Q: What does HSE06 give for orthorhombic radium carbonate (RaCO3) (Pnma, no. 62)?
A: The theoretical band gap is 6.29 eV.

Task: estimate the r2SCAN result for tetragonal Mn9Ag2Al5 (P4/mmm, no. 123).
Answer: shear modulus 58 GPa and Young's modulus 137 GPa

Task: estimate the r2SCAN+D4 result for triclinic V4Sb7Se17 (P1, no. 1) (remark: the magnetic order is undecided).
Answer: largest atomic moment 1.79 μB, magnetisation 0.11 T and size of the spin polarisation at Fermi level 73 %

Task: estimate the r2SCAN result for the (1 1 -2) monoclinic CuPt2O3 surface (P2/m, no. 10) (slab: large).
Answer: adsorption energy of H2O by r2SCAN -1.22 eV, adsorption energy of NH3 by r2SCAN -2.02 eV and adsorption energy of H2O less that of NH3 by r2SCAN 0.81 eV